Computed values

Crystal & Space group & Case & Functional & Remark & Result \\
\hline
a-SiO2 (4.1 OH/nm²) & - & HfCl4 adsorbed, simulation cell cross-section 1.45 nm² & rev-vdW-DF2//r²SCAN+rVV10 & not checked against measurements; one patch of a glass that a learned potential made; the slab has a lower form & energy of molecular adsorption, with negative values meaning bound -1.03 eV \\
Bi single atom on free-standing 1L 1H-MoS2 with three S column vacancies about one ring & - & - & r²SCAN+rVV10 & not checked against measurements; leaving the opening costs more & penetration barrier through the sheet from the landing site 2.22 eV \\
the gas-phase ion-pair formation e⁻ + TiEtCl → TiEt⁺ (rearranged) + Cl⁻ + e⁻ & - & - & B2GP-PLYP-D3(BJ)//ωB97X-D3(BJ) & not checked against measurements & thermochemical threshold at 0 K 7.50 eV \\
gas-phase reaction SiMe3(OEt) → SiHMe3 + MeCHO & - & - & ωB97M(2)//PBE0-D3(BJ) & not checked against measurements & single-step enthalpy barrier at 298 K 301.4 kJ/mol \\
reaction SiCH3* + H* → CH4* + Si* on Si-terminated C54-TiSi2(111) & - & - & harmonic transition-state theory on RPBE//rev-vdW-DF2 & the surface itself rearranges & log10 of the reverse rate coefficient in s⁻¹ per surface site at 300 °C, for unit coverages of the reacting species -8.3 \\
the gas-phase dissociative electron attachment e⁻ + HfCp2(OH)2 → HfCp(OH)2 + Cp⁻ & - & - & B2GP-PLYP-D3(BJ)//ωB97X-D3(BJ) & not checked against measurements & thermochemical threshold at 0 K 2.00 eV \\
amorphous indium zinc oxide with an atomic In:Zn ratio of 2:1 & - & Zn atom (bonded to 4 O; 3.39 Å from the defect) at an O vacancy holding two H (charge +2; as one H on metal and a hydroxyl; the missing O was bonded to 2 In and 2 Zn; nearest metals In at 2.0 Å, Zn at 2.1 Å, In at 2.7 Å, Zn at 3.3 Å and Zn at 3.4 Å) & HSE06 on r²SCAN geometries & such values missed their lab check; a learned potential made the glass & ⁶⁷Zn C_Q 32.1 MHz \\
diamond cubic Si & Fd-3m & Au on Si's site next to B on Si's site, charge +1, spin 1/2, about C3v symmetry, nucleus: Si with 4 Si at 2.35 to 2.39 Å, 3.61 Å from the atom with the most spin, mean of 3 alike & DD-PBE0 on HSE06 geometries & sensitive to the k-mesh; the isotropic part lacks core polarization & ²⁹Si isotropic hf coupling (A_xx + A_yy + A_zz)/3 -27.3 MHz; anisotropic part b of the silicon-29 hyperfine interaction (where A∥ = a + 2b) -6.17 MHz \\